{"formula": "ZnBe3Se4", "sg": "P-43m", "xc": "r2SCAN+rVV10", "volume [Å3/atom]": 18.4}